Calculated properties

Within rev-vdW-DF2, splitting of chemisorbed SiHI2 into adsorbed SiHI and an iodine adatom on Si-terminated Mo3Si(110) (remark: not checked against measurements) is found to have a reaction energy relative to isolated adsorbed species, without coadsorbate interactions of -0.04 eV.
The reaction Hf(MeCp)2Me(OMe) → Hf(MeCp)2(OMe)* + Me* (Hf(MeCp)2Me(OMe) = methoxo(methyl)bis(methylcyclopentadienyl)hafnium) at a full inhibitor layer of pyridine (bound by pyridine → C5H4N* + ½ H2; 4.7 per nm²), less one molecule per cell, on pristine W(110) (1.48 nm² cell) was studied in optB88-vdW//r2SCAN+rVV10 (remark: not checked against measurements; a product has no bond to the surface, and might desorb), where its ΔEr for forming the adsorbed products from the non-interacting reactants equals 0.09 eV.
Within optB88-vdW//rev-vdW-DF2, the decomposition of surface-bound Mo(OH)Cl4 to surface-bound MoCl4 and OH on silicon-terminated tetragonal MoSi2(112) (remark: this method puts whole depositions too far uphill) is found to have a reaction energy relative to isolated adsorbed species, without coadsorbate interactions of -0.32 eV.
splitting of Co(C2H4)Cl* into co-products CoCl* and C2H4* on the (0001) face of cobalt was studied in RPBE//rev-vdW-DF2 (remark: this method puts whole depositions too far uphill), where its reaction energy relative to isolated adsorbed species, without coadsorbate interactions equals -0.08 eV.
Within r2SCAN+rVV10//rev-vdW-DF2, CH2CHCH* → CHCHCH* + H* on Cu(111) (remark: not checked against measurements) is found to have a reaction energy relative to isolated adsorbed species, without coadsorbate interactions of 0.32 eV.
Within RPBE//r2SCAN+rVV10, the reaction CH3* + H* → CH4(g) (recombinative desorption) at two neighbouring top atoms (Ga-CH3 and Ga-H) on otherwise hydrogen-covered In0.25Ga0.75N(0001) surface (H on three top atoms in four, 1.11 nm² cell) (remark: not checked against measurements; one random arrangement of the alloy) is found to have a reaction energy to the separated products of 1.18 eV, an E_rxn, adsorbed final state, no desorption of 1.36 eV and a desorption energy E_des (gaseous product) of -0.18 eV.
the reaction Al(C2H5)2* + RuCl4* → Al(C2H5)2Cl* + RuCl3* on Al-terminated RuAl(100) was studied in r2SCAN+rVV10//rev-vdW-DF2 (remark: this method puts whole depositions too far uphill; a bond is so stretched that an adsorbate may be little more than its pieces), where its reaction energy relative to isolated adsorbed species, without coadsorbate interactions equals -0.66 eV.
Within RPBE//rev-vdW-DF2, the reaction Ru(chd)(CO)3* → Ru(CO)3* + chd* on Ru(10-15) (chd: 1,3-cyclohexadiene) (remark: this method puts whole depositions too far uphill) is found to have a reaction energy relative to isolated adsorbed species, without coadsorbate interactions of -1.91 eV.
CH3CH2OH* → CH3CH2O* + H* on Mo(110) was studied in optB88-vdW//rev-vdW-DF2 (remark: not checked against measurements), where its reaction energy relative to isolated adsorbed species, without coadsorbate interactions equals -1.63 eV.
The reaction SiMe3(NMe2) → SiMe3* + NMe2* (opening one of the surface's Si-O bonds; SiMe3(NMe2) = (dimethylamino)trimethylsilane) on amorphous SiO2 with 4.1 Si-CH3 per nm² (1.45 nm² cell) was studied in r2SCAN+rVV10 (remark: not checked against measurements; may include the release of crowding strain; one patch of a glass that a learned potential made; the slab may have a lower form), where its ΔEr for forming the adsorbed products from the non-interacting reactants equals 0.86 eV.
Within r2SCAN+rVV10//rev-vdW-DF2, the reaction TiI* + H* → Ti* + HI* on Al-terminated γ-TiAl(110) (remark: this method puts whole depositions too far uphill; the energy of spin polarization is rev-vdW-DF2's; the slab's lower magnetic state isn't used) is found to have a reaction energy relative to isolated adsorbed species, without coadsorbate interactions of 2.81 eV.
HCOOH(ads) → HCOO(ads) + H(ads) on Rh(111) at a CH3C precoverage of 4.0 nm⁻² (1.01 nm² cell) was studied in rev-vdW-DF2 (remark: not checked against measurements), where its reaction energy relative to isolated adsorbed species, without coadsorbate interactions equals -0.65 eV.